We ran HSE06 on interstitial K in 2H-WSe2 [P63/mmc] and found that its distance from the K atom to its nearest neighbour, Se (charge +1) is 2.76 Å.

We ran r²SCAN+rVV10 on the K_i defect in γ-indium monoselenide [R3m] (remark: this charge state isn't settled) and found that its distance from the K atom to its nearest neighbour, Se (charge +1) is 2.94 Å.